## InGaZnO4 (amorphous, low density, 4.75 g/cm³), O atom (bonded to 1 In and 2 Ga; 2.63 Å from the defect) at an O vacancy (charge 0; the missing O was bonded to 1 In, 2 Ga and 1 Zn; nearest metals Ga at 1.6 Å, In at 2.1 Å, Ga at 2.2 Å, Zn at 2.5 Å and Ga at 2.9 Å)
LAK on r²SCAN geometries results
remark: such values missed their lab check; a learned potential made the glass
quadrupole coupling C_Q of ¹⁷O: 4.90 MHz